Calculations on Nd₄O₄Se₃ [Amm2] with r²SCAN yield a bulk modulus B of 88 GPa. With r²SCAN, we obtain for Y₂Fe₃Si₅ [P4/mnc] a bulk modulus B of 140 GPa. With r2SCAN+U, we obtain for Ni2MnV3(PO4)6 [P1] a bulk modulus B of 147 GPa. With r²SCAN, we obtain for CeCuSe₂ [P2₁/c] a bulk modulus B of 64 GPa. Calculations on Rb₆HgSe₄ [P6₃mc] with r2SCAN+rVV10 yield a bulk modulus B of 20 GPa. With r²SCAN, we obtain for YHf₂Ni₉ [R-3m] a bulk modulus B of 183 GPa. Calculations on Cd₄Be₃Si₃O₁₂Se [P-43n] with r²SCAN yield a bulk modulus B of 122 GPa. Calculations on RbAuO [I4/mmm] with r²SCAN yield a bulk modulus B of 31 GPa.